Simulation summary

Task: estimate the r2SCAN+rVV10 result for an isolated W adatom on Au(111) under 1.5% biaxial compressive strain (remark: the adatom is metastable, as it's lower once it enters or rearranges the surface).
Answer: energy change on exchange with a surface atom -2.411 eV